First-principles data

r2SCAN+rVV10 predicts that RbPdHg3 intermetallic (space group P6_3/mmc) has a calculated density of 10.02 g/cc, a cohesive energy (E_coh) of 1.74 eV per atom and a total DOS at the Fermi energy of 0.333 per eV per atom. DFT-r2SCAN predicts that magnesium manganese vanadium telluride (MgMnVTe3) (space group Amm2) has a calculated density of 5.75 g/cc, an energy relative to the most stable decomposition products of 43 meV/atom and a cohesive energy (E_coh) of 3.45 eV per atom. DFT-r2SCAN predicts that lanthanum copper nickel oxide (La2CuNiO6) (space group R-3) has a calculated density of 7.27 g/cc, an energy relative to the most stable decomposition products of -4 meV/atom, a cohesive energy (E_coh) of 5.73 eV per atom and a total DOS at the Fermi energy of 0.15 per eV per atom. r2SCAN+rVV10 predicts that cesium selenide (Cs2Se3) (space group Cmc2_1) has a calculated density of 4.51 g/cc, an energy relative to the most stable decomposition products of -35 meV/atom and a cohesive energy (E_coh) of 2.95 eV per atom. DFT-r2SCAN gives lutetium tantalum germanide (LuTaGe) (space group I4/mmm) a calculated density of 11.84 g/cc, an energy relative to the most stable decomposition products of 18 meV/atom, a cohesive energy (E_coh) of 6.02 eV per atom and a total DOS at the Fermi energy of 0.58 per eV per atom. DFT-r2SCAN predicts that Cs7(TeO3)2I3 (space group P-3) has a calculated density of 4.44 g/cc, an energy relative to the most stable decomposition products of -3 meV/atom and a cohesive energy (E_coh) of 3.35 eV per atom. DFT-r2SCAN gives PdAu2Bi3 intermetallic (space group P6_3mc) a calculated density of 12.65 g/cc, an energy relative to the most stable decomposition products of 60 meV/atom, a cohesive energy (E_coh) of 3.02 eV per atom and a total DOS at the Fermi energy of 0.41 per eV per atom. DFT-PBE predicts that RhPt4Ga3 intermetallic (space group Pbam) has a calculated density of 15.09 g/cc, an energy relative to the most stable decomposition products of 2 meV/atom, a cohesive energy (E_coh) of 5.03 eV per atom and a total DOS at the Fermi energy of 0.25 per eV per atom.